Compound  Space group  Theory  Magnetic moment [μB/atom]
lithium iron molybdenum chloride (LiFeMo$_3$Cl$_{12}$)  P312  r2SCAN+U+rVV10  0.1